DFT results

formula & space group & case & functional & result \\
\hline
La8 O32 Pd1 Ta6 Te1 & #1 & - & r²SCANh & ΔH_f -3.17 eV per atom \\
Ca2 Mo2 O12 Rb1 Re1 & #15 & - & r2SCAN meta-GGA & total magnetic moment per atom 0.00 μ_B/atom \\
Ca1 In2 O4 & #227 & - & r2SCAN meta-GGA & total magnetic moment per atom 0.00 μ_B/atom \\
Ag1 In1 Li1 S4 Tl1 & #82 & - & r²SCAN+rVV10 & bulk modulus K 48 GPa \\
Cs1 Ir8 Sb2 Ti2 & #123 & - & r2SCAN meta-GGA & ΔH_f -0.57 eV per atom \\
B2 Ge1 Ta1 W4 & #140 & (110) surface plane & r2SCAN meta-GGA & surface formation energy 2.81 J/m2 \\
La2 O6 Ru1 V1 & #14 & (010) surface plane & r2SCAN meta-GGA & ionization potential 3.92 eV \\
Cu1 Ga2 Ir1 & #123 & - & r2SCAN meta-GGA & ΔH_f -0.20 eV per atom \\
In7 Lu27 N35 Zr1 & #143 & - & r2SCAN meta-GGA & mass density 10.52 g cm⁻³; energy above the lowest-energy combination of other phases 88 meV atom⁻¹; cohesive energy 5.97 eV per atom; DOS at the Fermi level 0.11 per eV per atom \\
C1 Zr2 & #164 & - & r2SCAN meta-GGA & cell volume per atom 17.4 A^3/atom \\
thortveitite (Sc2Si2O7) & - & - & r2SCAN meta-GGA & bulk modulus K 173 GPa \\
Cr2 Li1 N3 & #164 & - & r2SCAN meta-GGA & ΔH_f -0.65 eV per atom \\